First-principles data

DFT (r2SCAN) run on Pt6Pd5Mn [Immm] finished: formation enthalpy = -0.18 eV atom⁻¹
DFT (r2SCAN) run on Ca2MgIr4Ge3 [P-4m2] finished: formation enthalpy = -0.68 eV atom⁻¹
DFT (r2SCAN) run on Y3BO3S3 [P-1] finished: formation enthalpy = -2.88 eV atom⁻¹
r2SCAN+U run on CrEuO3 [Pnma] finished: formation enthalpy = -2.88 eV atom⁻¹